Calculated properties

r2SCAN meta-GGA run on amorphous Ga-Zn-O with Ga:Zn = 1:2, O atom (bonded to 1 Ga and 2 Zn; 3.07 Å from the defect) at interstitial H (charge -1; as H on metal; nearest metals Ga at 1.6 Å, Zn at 2.9 Å, Zn at 3.1 Å, Ga at 3.2 Å and Zn at 3.4 Å) (remark: not checked against measurements; a learned potential made the glass; usually not the lowest form at this charge; without the cell's charged background, about 0.2 eV higher per unit of positive charge; with the core hole its sign may differ) finished: initial-state contribution to the O 1s binding energy shift from the average over O atoms in the defect-free film = -0.18 eV, change in the atom's initial-state O 1s binding energy on introducing the defect = 0.02 eV
r2SCAN meta-GGA run on amorphous In-Ga-Zn-O (In:Ga:Zn = 4:1:1), O atom (bonded to 2 In and 1 Ga; 3.78 Å from the defect) at an O vacancy with one H 2.9 Å away (charge -1; as H on metal; the missing O was bonded to 3 In and 1 Zn; the metals nearest to the vacant site are In at 1.9 Å, In at 2.1 Å, Zn at 2.2 Å, In at 2.2 Å and In at 3.6 Å) (remark: not checked against measurements; a learned potential made the glass; it may ionize in a larger cell; metals trap two of the electrons, and in HSE06 such forms are almost never as stable as charge +1; without the cell's charged background, about 0.2 eV higher per unit of positive charge; with the core hole its sign may differ) finished: initial-state contribution to the O 1s binding energy shift from the average over O atoms in the defect-free film = 0.11 eV, change in the atom's initial-state O 1s binding energy on introducing the defect = 0.08 eV
r2SCAN meta-GGA run on amorphous In-Ga-Zn-O (In:Ga:Zn = 3:2:1), O atom (bonded to 2 In, 1 Ga and 1 Zn; 2.95 Å from the defect) at an O vacancy holding one H (charge -1; as H on metal; the missing O was bonded to 2 In and 1 Ga; nearest metals Ga at 1.9 Å, In at 2.3 Å, In at 2.3 Å, In at 3.3 Å and In at 3.5 Å) (remark: not checked against measurements; a learned potential made the glass; it may ionize in a larger cell; metals trap two of the electrons, and in HSE06 such forms are almost never as stable as charge +1; without the cell's charged background, about 0.2 eV higher per unit of positive charge; with the core hole its sign may differ) finished: initial-state contribution to the O 1s binding energy shift from the average over O atoms in the defect-free film = 0.20 eV, change in the atom's initial-state O 1s binding energy on introducing the defect = 0.08 eV
r2SCAN meta-GGA run on amorphous In-Zn oxide (In:Zn = 2:1), O atom (bonded to 3 In and 1 Zn; 2.90 Å from the defect) at an O vacancy (charge 0; the missing O was bonded to 3 In; nearest metals In at 1.9 Å, In at 2.0 Å, In at 2.5 Å, Zn at 3.0 Å and Zn at 3.1 Å) (remark: not checked against measurements; a learned potential made the glass; with the core hole its sign may differ) finished: initial-state contribution to the O 1s binding energy shift from the average over O atoms in the defect-free film = 0.71 eV, change in the atom's initial-state O 1s binding energy on introducing the defect = 0.10 eV
r2SCAN meta-GGA run on amorphous Ga2O3, O atom (bonded to 3 Ga; to 4 Ga without the defect; 2.85 Å from the defect) at an O vacancy holding two H (charge +2; as one H on metal and a hydroxyl; the missing O was bonded to 3 Ga; nearest metals Ga at 1.8 Å, Ga at 1.8 Å, Ga at 2.3 Å, Ga at 2.9 Å and Ga at 3.3 Å) (remark: not checked against measurements; a learned potential made the glass; without the cell's charged background, about 0.2 eV higher per unit of positive charge; with the core hole its sign may differ) finished: initial-state contribution to the O 1s binding energy shift from the average over O atoms in the defect-free film = -0.04 eV, change in the atom's initial-state O 1s binding energy on introducing the defect = 0.13 eV
r2SCAN meta-GGA run on amorphous In-Ga-Zn-O (In:Ga:Zn = 1:4:1), O atom (bonded to 1 In, 1 Ga and 1 Zn; to 1 In, 2 Ga and 1 Zn without the defect; 3.85 Å from the defect) at interstitial H (charge -1; as a hydroxyl; nearest metals Ga at 2.5 Å, In at 2.7 Å, In at 2.8 Å, In at 3.2 Å and Ga at 3.2 Å) (remark: not checked against measurements; a learned potential made the glass; metals trap two of the electrons, and in HSE06 such forms are almost never as stable as charge +1; without the cell's charged background, about 0.2 eV higher per unit of positive charge; with the core hole its sign may differ) finished: initial-state contribution to the O 1s binding energy shift from the average over O atoms in the defect-free film = -0.44 eV, change in the atom's initial-state O 1s binding energy on introducing the defect = -0.41 eV
r2SCAN meta-GGA run on amorphous In-Ga-Zn oxide (In:Ga:Zn = 1:2:1), O atom (neighbours Ga at 1.94 Å (which has 4 O), Ga at 2.12 Å (5 O), In at 2.15 Å (6 O), In at 2.30 Å (4 O); 2.18 Å from the defect) at an O vacancy with one H 3.5 Å away (charge -1; as H on metal; the missing O was bonded to 1 In and 2 Ga; the metals nearest to the vacant site are In at 1.5 Å, Ga at 1.7 Å, In at 2.6 Å, Ga at 2.9 Å and Ga at 3.2 Å) (remark: not checked against measurements; a learned potential made the glass; metals trap two of the electrons, and in HSE06 such forms are almost never as stable as charge +1; without the cell's charged background, about 0.2 eV higher per unit of positive charge; with the core hole its sign may differ) finished: initial-state contribution to the O 1s binding energy shift from the average over O atoms in the defect-free film = -0.98 eV, change in the atom's initial-state O 1s binding energy on introducing the defect = -1.02 eV
r2SCAN meta-GGA run on amorphous In-Ga-Zn-O (In:Ga:Zn = 2:3:1), O atom (bonded to 1 In and 2 Ga; 2.68 Å from the defect) at an O vacancy holding two H (charge 0; as two H on metals; the missing O was bonded to 1 In and 2 Ga; nearest metals Ga at 2.0 Å, In at 2.1 Å, Ga at 2.5 Å, In at 3.0 Å and Ga at 3.4 Å) (remark: not checked against measurements; a learned potential made the glass; with the core hole its sign may differ) finished: initial-state contribution to the O 1s binding energy shift from the average over O atoms in the defect-free film = -0.23 eV, change in the atom's initial-state O 1s binding energy on introducing the defect = -0.12 eV
r2SCAN meta-GGA run on amorphous Ga-Zn-O with Ga:Zn = 2:1, O atom (bonded to 2 Ga and 2 Zn; 3.74 Å from the defect) at an O vacancy holding one H (charge +1; as H on metal; the missing O was bonded to 2 Ga and 1 Zn; nearest metals Ga at 1.7 Å, Zn at 1.8 Å, Ga at 3.0 Å, Zn at 3.3 Å and Ga at 3.5 Å) (remark: not checked against measurements; a learned potential made the glass; without the cell's charged background, about 0.2 eV higher per unit of positive charge; with the core hole its sign may differ) finished: initial-state contribution to the O 1s binding energy shift from the average over O atoms in the defect-free film = -0.21 eV, change in the atom's initial-state O 1s binding energy on introducing the defect = -0.03 eV
r2SCAN meta-GGA run on amorphous Ga-Zn-O with Ga:Zn = 1:1, O atom (bonded to 1 Ga and 2 Zn; 3.39 Å from the defect) at interstitial H (charge -1; as a hydroxyl; nearest metals Zn at 2.5 Å, Ga at 2.6 Å, Ga at 2.6 Å, Zn at 2.7 Å and Zn at 2.9 Å) (remark: not checked against measurements; a learned potential made the glass; metals trap two of the electrons; without the cell's charged background, about 0.2 eV higher per unit of positive charge; with the core hole its sign may differ) finished: initial-state contribution to the O 1s binding energy shift from the average over O atoms in the defect-free film = -0.56 eV, change in the atom's initial-state O 1s binding energy on introducing the defect = 0.02 eV
r2SCAN meta-GGA run on a-InGaZnO₄ obtained at a quenching rate of 3 K ps⁻¹, O atom (bonded to 2 In and 1 Ga; 2.74 Å from the defect) at an O vacancy holding one H (charge +1; as H on metal; the missing O was bonded to 2 In and 2 Zn; nearest metals Zn at 1.9 Å, In at 2.0 Å, Zn at 2.3 Å, In at 2.4 Å and Ga at 3.4 Å) (remark: not checked against measurements; a learned potential made the glass; without the cell's charged background, about 0.2 eV higher per unit of positive charge; with the core hole its sign may differ) finished: initial-state contribution to the O 1s binding energy shift from the average over O atoms in the defect-free film = 0.06 eV, change in the atom's initial-state O 1s binding energy on introducing the defect = 0.04 eV
r2SCAN meta-GGA run on amorphous In-Ga-O with In:Ga = 1:5, O atom (bonded to 3 Ga; 3.88 Å from the defect) at an O vacancy (charge 0; the missing O was bonded to 3 Ga; nearest metals Ga at 1.4 Å, Ga at 1.7 Å, Ga at 2.8 Å, Ga at 3.1 Å and Ga at 3.3 Å) (remark: not checked against measurements; a learned potential made the glass; includes a lasting rearrangement of the glass; with the core hole its sign may differ) finished: initial-state contribution to the O 1s binding energy shift from the average over O atoms in the defect-free film = 0.34 eV, change in the atom's initial-state O 1s binding energy on introducing the defect = -0.07 eV